Computed values

We ran r2SCAN-L on TiCrMo2C2N2 (space group P3m1) (1 + 1 superlattice) and found that its density of states within about 0.4 eV of the Fermi level is 0.375 states/eV per atom, its spin polarisation near the Fermi level is -7.21 % and its largest spin moment on one atom is 0.515 μB.
We ran MS2 on IrAl2 (space group Fm-3m) and found that its density of states within about 0.4 eV of the Fermi level is 0.417 states/eV per atom.